{"formula": "Cl6MnNaPb", "sg": "No. 5", "xc": "HSE06", "computed electronic band gap [eV]": 1.34}
{"formula": "NiPtRh6", "sg": "No. 123", "xc": "r2SCAN", "computed electronic band gap [eV]": 0.00}
{"formula": "PaHfSe4", "sg": "C2/m", "xc": "HSE06", "computed electronic band gap [eV]": 1.48}
{"formula": "Mg2P2Sr", "sg": "No. 164", "xc": "HSE06", "computed electronic band gap [eV]": 2.11}